With r2SCAN+rVV10, we obtain for CF4(ads) on clean Ru(0001) (non-dissociative adsorption, θ = 0.99 nm⁻²) a shortest nonbonded distance from adsorbate F to surface Ru of 3.25 Å and a largest change in C-F bond length on adsorption of -0.003 Å.